First-principles data

The initial uptake of tetrakis(dimethylamido)hafnium after the inhibitor butanal (100 Pa; a layer with a one-molecule gap in each cell wherever it stays) on pristine Mo(110) compared to a-HfO₂ with a surface OH density of 6.7 per nm² (10 Pa precursor partial pressure) was studied in transition-state theory on rev-vdW-DF2//r2SCAN+rVV10 (no better than guessing on published processes) (remark: this method missed its lab check on sticking probabilities; first steps on ideal surfaces, not a film's selectivity; one patch of a glass that a learned potential made; this approach missed its lab check on selectivity; uptake on HfO2 is rough; uptake on Mo(110) may be too high), where its log10 of the uptake selectivity for Mo(110) over HfO₂ (ratio of rates) at 150 °C equals -28.2, its log10 of the uptake selectivity for Mo(110) over HfO₂ (ratio of rates) at 250 °C equals -24.8 and its log10 of the uptake selectivity for Mo(110) over HfO₂ (ratio of rates) at 350 °C equals -22.2.